Calculated properties

[MACE-MPA-0 (machine-learned potential)] Nb2Pt [No. 140], (101) face, 12.0 Å slab: γ_surf = 2.0 J m⁻²
[PBEsol] BaGa3 [No. 194], (10-11) face, 10.9 Å slab: γ_surf = 0.6 J m⁻²